Calculated properties

monoclinic HfO2 [P21/c], interstitial C
functional: r2SCAN with HSE06 band edges
remark: a lower state may be missing; the host's gap may be too narrow
transition level above valence band (0/-2): 3.56 eV
transition level below conduction band (0/-2): 2.12 eV

quartz (SiO₂) [P3₂21, trigonal], hydrogen at an interstitial site complexed with a vacancy on the silicon sublattice (Hᵢ–V_Si), total magnetic moment 1 μB for q = -2 and 0 μB for q = -3, metastable configuration at q = -3
functional: HSE06
remark: one charge is never the lowest (negative U); an unsure charge correction
transition level above valence band (-2/-3): 5.49 eV
transition level below conduction band (-2/-3): 2.33 eV

β-Ga₂O₃, rhodium at the gallium position (RhGa), Ga site in a shell of 6 O, mean radius 2.00 Å, charge states +1 and 0 with net moments of 1 μB and 0 μB respectively
functional: DD-r2SCAN
transition level above valence band (+1/0): 2.08 eV
transition level below conduction band (+1/0): 3.46 eV

Hf1 O4 Zr1 [P1̄, triclinic], rhenium at the hafnium position (ReHf), alloy with ordered site occupancies
functional: HSE06
remark: spin-orbit coupling matters here, and is left out; less sure for a partly filled d or f shell; the host's gap may be too narrow
transition level above valence band (0/-1): 4.62 eV
transition level below conduction band (0/-1): 0.83 eV
transition level above valence band (-1/-3): 5.03 eV
transition level below conduction band (-1/-3): 0.42 eV

diamond cubic Si [Fd-3m], Zn on Si's site next to interstitial Co, in its lowest form at each charge
functional: DD-r2SCAN
remark: the spin is unsure
transition level above valence band (+1/0): 0.08 eV
pressure coefficient of the transition level's height above the valence band (+1/0): -4 meV/GPa
pressure coefficient of the transition level's depth below the conduction band (+1/0): -13 meV/GPa

cubic BN, carbon at the nitrogen position (CN), spin magnetic moments of 1 and 0 μB in charge states 0 and -1, respectively
functional: r²SCAN
remark: this method missed its lab check
transition level above valence band (0/-1): 0.59 eV
transition level below conduction band (0/-1): 4.41 eV

CO_Se in free-standing monolayer 1T-PtSe₂
functional: r2SCAN+rVV10
remark: such values missed their lab check
transition level above valence band (+1/0): 0.05 eV
transition level below conduction band (+1/0): 1.52 eV
transition level relative to the vacuum level (+1/0): -5.90 eV
transition level above valence band (0/-1): 1.17 eV
transition level below conduction band (0/-1): 0.40 eV
transition level relative to the vacuum level (0/-1): -4.78 eV

C1 N4 Si2 [Aea2, orthorhombic], palladium at an interstitial site (Pdᵢ)
functional: HSE06
remark: a lower state may be missing; less sure for a partly filled d or f shell; a charge may not be stable; the host's gap may be too narrow; this method missed its lab check
transition level above valence band (0/-1): 4.25 eV
transition level below conduction band (0/-1): 1.53 eV
transition level above valence band (-1/-2): 4.28 eV
transition level below conduction band (-1/-2): 1.50 eV

Ir atom inserted into amorphous HfSiO₄, average of the lowest-energy sites of the cells
functional: DD-PBE0 on r2SCAN geometries
remark: not checked against measurements; a learned potential made the glass
transition level above valence band (+1/-1): 4.51 eV

α-Al₂O₃, rhenium at the aluminum position (ReAl), spin magnetic moments of 1 and 0 μB in charge states -3 and -4, respectively
functional: r²SCAN
remark: one charge is never the lowest (negative U); an unsure charge correction; this method missed its lab check
transition level above valence band (-3/-4): 6.12 eV
transition level below conduction band (-3/-4): 1.03 eV

Zn4SeS3 [P-43m], B on S's site, an ordered alloy
functional: HSE06
remark: the host's gap may be too narrow
transition level above valence band (0/-1): 1.35 eV
transition level below conduction band (0/-1): 1.69 eV
transition level above valence band (-1/-2): 2.50 eV
transition level below conduction band (-1/-2): 0.54 eV

monolayer puckered SnS (free-standing) containing F_S
functional: dielectric-dependent range-separated hybrid r2SCAN
remark: one charge is never the lowest in HSE06 (negative U); such values missed their lab check
transition level above valence band (+1/0): 2.04 eV
transition level below conduction band (+1/0): 1.04 eV
transition level relative to the vacuum level (+1/0): -3.63 eV
transition level above valence band (0/-1): 1.94 eV
transition level below conduction band (0/-1): 1.14 eV
transition level relative to the vacuum level (0/-1): -3.73 eV

4H-SiC, nitrogen at the carbon position complexed with chlorine at the carbon position (NC–ClC), lowest-energy configuration for each charge state
functional: DD-r2SCAN
remark: not checked against measurements
transition level above valence band (+1/0): 2.74 eV
pressure coefficient of the transition level's height above the valence band (+1/0): 6 meV/GPa
pressure coefficient of the transition level's depth below the conduction band (+1/0): -4 meV/GPa

Al4Sb3As [P-43m], Na on Al's site, an ordered alloy
functional: DD-RSH-CAM
remark: not converged with the cell's size; spin-orbit coupling matters here, and is left out
transition level above valence band (0/-1): 0.32 eV
transition level below conduction band (0/-1): 1.16 eV

self-trapped holes (a peroxide at charge +2) in amorphous In-Ga-Zn oxide (In:Ga:Zn = 2:1:2), on atoms within a few Å of an O site at the top of the valence band, originally bonded to Zn at 1.91 Å, Zn at 1.95 Å, In at 2.04 Å, Zn at 2.22 Å
functional: HSE06
remark: a learned potential made the glass; not checked against measurements, and a related check on crystals missed; one site in one model
transition level above valence band (+2/0): 0.78 eV

Ga1 N1, hydrogen at an interstitial site complexed with sulfur at the nitrogen position (Hᵢ–S_N), lowest-energy configuration for each charge state
functional: HSE06
remark: the pair may not be bound; not checked against measurements
transition level above valence band (+2/0): 2.19 eV
pressure coefficient of the transition level's height above the valence band (+2/0): -4 meV/GPa
pressure coefficient of the transition level's depth below the conduction band (+2/0): 42 meV/GPa

Zn substituting for Sn next to a S vacancy in free-standing monolayer 1T-SnS₂
functional: dielectric-dependent range-separated hybrid r2SCAN
remark: the same atoms are lower as another defect; an unsure charge correction; such values missed their lab check
transition level above valence band (+2/0): 1.06 eV
transition level below conduction band (+2/0): 2.53 eV
transition level relative to the vacuum level (+2/0): -6.97 eV

MgAl₂O₄ spinel, silicon at the oxygen position (SiO)
functional: HSE06
remark: the host's gap may be too narrow
transition level above valence band (+1/0): 4.47 eV
transition level below conduction band (+1/0): 2.72 eV
transition level above valence band (0/-1): 5.36 eV
transition level below conduction band (0/-1): 1.82 eV
transition level above valence band (-1/-2): 5.83 eV
transition level below conduction band (-1/-2): 1.35 eV

Al1 Ga1 Sb2 [P4̄m2, tetragonal], tungsten at the aluminum position (WAl), alloy with ordered site occupancies
functional: G0W0 from r2SCAN + r2SCAN+rVV10 relaxation energies
remark: spin-orbit coupling matters here, and is left out; less sure for a partly filled d or f shell; a charge may not be stable; not converged with the cell's size; not checked against measurements
transition level above valence band (0/-1): 1.08 eV

PbZrO3 [Pbam], interstitial N
functional: r2SCAN with HSE06 band edges
remark: a lower state may be missing; an unsure finite-size correction; the host's gap is unsure; the carriers probably lie mostly on the host's atoms
transition level above valence band (+5/+3): 0.58 eV
transition level below conduction band (+5/+3): 3.27 eV

Al1 Ga3 P4 [P4̄3m, cubic], palladium at the aluminum position (PdAl), alloy with ordered site occupancies
functional: DD-RSH-CAM
remark: less sure for a partly filled d or f shell
transition level above valence band (+1/0): 0.49 eV
transition level below conduction band (+1/0): 1.89 eV
transition level above valence band (0/-1): 0.92 eV
transition level below conduction band (0/-1): 1.46 eV
transition level above valence band (-1/-2): 1.72 eV
transition level below conduction band (-1/-2): 0.66 eV

N2 O1 Si2 [Cmc2₁, orthorhombic], bismuth at the silicon position (BiSi)
functional: G0W0 from r2SCAN + r2SCAN relaxation energies
remark: spin-orbit coupling matters here, and is left out; an unsure finite-size correction; the host's gap may be too narrow; not converged with the cell's size; not checked against measurements
transition level above valence band (-1/-3): 6.20 eV
transition level above valence band (-3/-4): 6.57 eV

tetragonal rutile SnO₂, antimony at the tin position complexed with gallium at the tin position (SbSn–GaSn), lowest-energy configuration for each charge state
functional: HSEsol
remark: not checked against measurements
transition level above valence band (+1/0): 0.29 eV
pressure coefficient of the transition level's height above the valence band (+1/0): -6 meV/GPa
pressure coefficient of the transition level's depth below the conduction band (+1/0): 60 meV/GPa

Hf1 O4 Si1 [I4₁/amd, tetragonal], nitrogen at the oxygen position (NO)
functional: r2SCAN with HSE06 band edges
remark: an unsure finite-size correction; the carriers may be the host's own; a charge may not be stable; the host's gap may be too narrow; this method missed its lab check
transition level above valence band (+5/+4): 0.33 eV
transition level below conduction band (+5/+4): 6.91 eV